First-principles data

At the DFT-r2SCAN level, the Ca-Mg-Au compound Ca2MgAu6 (P-3m1) shows a PDOS(EF) of calcium 3d orbitals per eV per atom of Ca of 0.30 and a PDOS(EF) of gold 5d orbitals per eV per atom of Au of 0.075.
At the DFT-r2SCAN level, the lanthanum cerium actinium nitride La4Ce3AcN8 (R-3m) shows a PDOS(EF) of lanthanum 5d orbitals per eV per atom of La of 0.31, a PDOS(EF) of lanthanum 4f orbitals per eV per atom of La of 0.031, a PDOS(EF) of cerium 5d orbitals per eV per atom of Ce of 0.21, a PDOS(EF) of cerium 4f orbitals per eV per atom of Ce of 2.25, a PDOS(EF) of actinium 6d orbitals per eV per atom of Ac of 0.20 and a PDOS(EF) of actinium 5f orbitals per eV per atom of Ac of 0.048.